At the DFT-r2SCAN level, Na₂CrO₄·4H₂O(010) (P2₁/c, #14) (terminated by OH over H) shows a computed Eg,surf of 2.79 eV.

According to r²SCAN with HSE06 band edges, a thallium-on-lithium antisite defect (TlLi) in Li₅TlO₄ (P4₂/nmc, #137) (site (0.12, 0.88, 0.25), multiplicity 8, Wyckoff letter f) (remark: further charges may be stable) has a ZPL position for hole capture by a center of charge +1 of 2.11 eV, a lattice reorganization energy λ (h⁺ capture, initial q = +1) of 0.69 eV, a mean phonon energy ħω for hole capture at q = +1 of 58 meV, a S (Huang–Rhys, lower bound) for h⁺ capture at q = +1 of 11.9, a classical hole capture barrier (q = +1) of 0.72 eV and a vertical emission energy for radiative hole capture by the +1 state of 1.41 eV.

According to r²SCAN+U, a neutral nickel vacancy (VNi) in 1:2 ordered perovskite barium nickel niobate (Ni-rich) has a net magnetic moment change Δμ of 0.2 μ_B.

According to r²SCAN with HSE06 band edges, a chlorine dopant on an oxygen site (ClO) in Pb₃GeO₅ (P2₁, #4) (Wyckoff position 2a at (0.12, 0.69, 0.89), chemical potentials most favourable to the defect) has a formation energy E_f of the defect with charge +1 for a Fermi level at the top of the valence band of -0.74 eV and a formation energy E_f of the defect with charge 0 for a Fermi level at the top of the valence band of 2.53 eV.

At the DFT-r2SCAN level, hafnium dissolved at low concentration in fcc copper (remark: it replaces Cu) shows an enthalpy of dissolution of the solute from its elemental form of 0.52 eV, an E_sol at the solubility limit of 1.32 eV, a volume difference relative to the pure host of 10.9 Å³ per solute atom and an E_bind of the solute with its most strongly bound neighboring vacancy of 0.30 eV.

According to DFT-HSE06, BaPr₂NiO₅(011) (Immm, #71) (terminated by a half-occupied layer of Ba over O, from the bulk band edges) (remark: 4f levels left out) has an E_vac − E_VBM of 3.67 eV.

According to DFT-r2SCAN, a configurationally random alloy of VₓTa₁₋ₓB₂ (x = 0.25) (P6/mmm, #191) has a mean V–B NN distance of 2.38 Å and a mean Ta–B NN distance of 2.41 Å.

At the r²SCAN+rVV10 level, Tm₂(C₂O₄)₃·6H₂O(1̄21) (P1̄, #2) (terminated by TmC₂O₆H₅ over CO₃H) (remark: 4f levels left out) shows a half the trace of the surface stress tensor (tensile positive) of -0.1 N/m.